langbeinite thallium cadmium sulfate was studied in HSE06+D3 (remark: D3 may have made this false), where its lattice constant a equals 10.503 Å. In experiments on Tl2Cd2(SO4)3 (P213), a = 10.385 Å (langbeinite).

Within BEEF-vdW, filled skutterudite CeFe4P12 (space group Im-3) is found to have an elastic constant C33 of 339 GPa, an elastic constant C44 of 126 GPa and an elastic constant C66 of 126 GPa.